Computed values

| Formula | System | Theory | Remark | Hill bulk modulus [GPa] | Hill shear modulus [GPa] |
|---|---|---|---|---|---|
| monoclinic Hf₀.₅Zr₀.₅O₂, space group P21/c, anion-doped with carbon (3.12% of anion sites) and containing 3.12% compensating oxygen vacancies | zero stress, one Hf₁₆Zr₁₆C₂O₆₀ special quasirandom structure (SQS) | r²SCAN+rVV10 | not checked against measurements | 195 | 95 |
| cation-codoped polar orthorhombic ZrO₂ containing Ba (3.12% of cation sites) and Mo (3.12% of cation sites) | zero stress, one Zr₃₀BaMoO₆₄ special quasirandom structure (SQS) | HSE | not checked against measurements; uncertain, as one strain is very soft | 157 | 83 |
| polar orthorhombic (Pca21) HfO2 with Mg on 6.25% of the cation sites and Mo on 6.25% of the cation sites | stress-free, one quasi-random Hf28Mg2Mo2O64 cell | r²SCAN | not checked against measurements | 185 | 104 |